First-principles data

MnP-type NiSi(010) / one sheet of graphene / MnP-type NiSi(010) junction, stacking order bottom→top, 3:16:3 surface-cell matching, strains up to 1.9%, each layer's close-packed direction rotated by 10°, then 10°, relative to the one beneath, sheet aligned by its zigzag rows by PBEsol + Landauer transport (remark: the same calculation in r2SCAN missed its lab check on sharp joins of pure metals; an idealized interface; may not be converged; a lower structure may exist) -> RA product 4.20 fΩ m², average electron reflection coefficient 70.5 %, Landauer conductance divided by cross-sectional area 0.1680 ×10¹⁵ S/m²
CHCC* on Ru(10$\bar{1}$5) by rev-vdW-DF2 (remark: this method missed its lab check) -> ΔE$_{f}$ [CH$_{4}$(g)/H$_{2}$(g) reference] 2.91 eV
non-crystalline SiOₓ of composition x = 1.5 (Si$_{44}$O$_{66}$ cell), reaction Si-Si + NH3 → Si-NH2 + H-Si of one molecule with one Si-Si bond, single reaction site chosen for low E$_{TS}$, 2.42 Å bond, first shell of attacked Si: 2 O and 2 Si, of leaving Si: 2 O and 2 Si, θ at the leaving atom = 101°, 105° and 125° relative to the bond by rev-vdW-DF2 on r2SCAN+rVV10 geometries (remark: barely checked against measurements; the glass is a bond-switching model; other bonds change too; probably about 0.2 eV too low, to judge by coupled cluster on molecules; includes the molecule's move from another atom, where it may react more easily; the search may have missed a lower form) -> activation energy relative to the molecule's lowest-energy state next to the bond 1.92 eV
otherwise hydrogen-covered germanium (110) face, band of the Ge-H stretch of GeH bonded to three Ge (one mode per cell) at the reacting site before the step SiH4(g) → SiH3* + H* (at two bonded surface atoms (bare Ge and bare Ge)), lateral cell size 1.4 nm² by r2SCAN+rVV10 -> ν̃_harm 2020 cm^-1, anharmonic wavenumber ν̃_anh (Morse approximation) 1939 cm^-1, harmonic band position after H → D exchange 1438 cm^-1
amorphous InGaZnO$_{4}$ with a low mass density of 5.24 g cm⁻³, O atom (of a hydroxyl; neighbours Ga at 1.88 Å (which has 4 O), Zn at 2.17 Å (4 O); H at 0.972 Å; 0.97 Å from the defect) at interstitial H (charge +1; as a hydroxyl; nearest metals Ga at 2.4 Å, Zn at 2.7 Å, Zn at 2.9 Å, Zn at 2.9 Å and Ga at 3.1 Å) by LAK on r2SCAN geometries (remark: such values missed their lab check; a learned potential made the glass; the sign means little, as η is near 1) -> ¹⁷O C_Q -6.54 MHz, EFG asymmetry parameter η 0.82
beta-Ga$_{2}$O$_{3}$ (#12), Ta-for-Ga substitution, minimum-energy configuration at every charge state by HSE06 (remark: not checked against measurements) -> trace of the relaxation volume tensor for q = +1, E$_{F}$ at the VBM 6.4 Å³, V$_{rel}$ (q = +1, E$_{F}$ = CBM) 13.9 Å³
silicon (100)-(2×1) surface, dimer dangling bonds each saturated by one H, reaction Si-H* + AlMe3 → Si-AlMe2* + CH4 (ligand exchange on a hydrogen-ended surface), 1.18 nm² slab cell by r2SCAN+rVV10 (remark: not checked against measurements) -> transition-state energy relative to the adsorbed state 0.90 eV, relative energy of the transition state (zero = separated reactants) 0.41 eV, activation energy of the reverse reaction starting from the adsorbed products 1.32 eV, overall barrier height, largest energy difference between any state and a later, higher one, counting desorption 0.90 eV
water-induced Si–O bond rupture in a low-κ organosilicate modeled as a Si(CH$_{3}$)$_{2}$(OH)-OSi(OH)$_{3}$ cluster in aqueous solution, in neat water with 3 additional explicit waters, associative route by PBE0-D3(BJ)/SMD//B3LYP-D4 (remark: this method missed its lab check) -> relative Gibbs energy of the pre-reactive complex (25 °C, separated reactants as zero) -1.9 kJ mol⁻¹, G(first intermediate, adduct) − G(separated reactants) at 25 °C 115.6 kJ mol⁻¹, ΔG(separated reactants → adduct Int2) at 25 °C 109.4 kJ mol⁻¹, ΔG(separated reactants → TS3, 25 °C) for Si–O cleavage coupled with 3 H transfers 127.1 kJ mol⁻¹, relative Gibbs energy of the post-reaction complex (25 °C, separated reactants as zero) 12.5 kJ mol⁻¹